Calculated properties

Compound; Space group; Case; Functional; Remark; Result
full-Heusler Co2MnGa; -; (111) slab, top layer Mn, then Co; r2SCAN; -; electron work function 3.83 eV
L12 TiAl3; No. 221; dilute Pt dopant; r2SCAN; "it replaces Al; with a chemical potential of -0.22 eV for the replaced atom"; enthalpy of dissolution of the solute from its elemental form -2.76 eV
HfSiO4; No. 141; B-P pair (BSi–PSi); r2SCAN; "some electrons of B_Si–P_Si(-4) may be the host's own; B_Si–P_Si(-4) may not be converged"; (4−/2−) defect level above the top of the valence band 5.77 eV
ferroelectric orthorhombic HfO2; -; Si-vacancy pair (SiHf–VHf); HSE06; "Si_Hf–v_Hf(-4) may not be converged; v_Hf(-4) may not be converged; v_Hf can rearrange into a lower defect"; "binding energy of the complex for Fermi energy at mid-gap (positive means attraction) 1.41 eV; binding energy of the complex for Fermi energy at the conduction band edge (positive means attraction) -0.73 eV"